Al3N2P (P3m1) by BEEF-vdW → elastic constant C33 316.5 GPa, elastic constant C44 59.66 GPa, Poisson's ratio (Hill average) 0.269, Vickers hardness (empirical estimate) 10.34 GPa, longitudinal speed of sound in a polycrystal 8.696 km/s, transverse speed of sound in a polycrystal 4.892 km/s
LiBa2CuBi2 (P-6m2) by r2SCAN meta-GGA → density 6.610 g/cm³, mean distance to the nearest neighbour 3.077 Å, lattice constant a 4.837 Å, lattice constant c 9.459 Å, mean distance from the Bi site to its 3 nearest neighbours 2.793 Å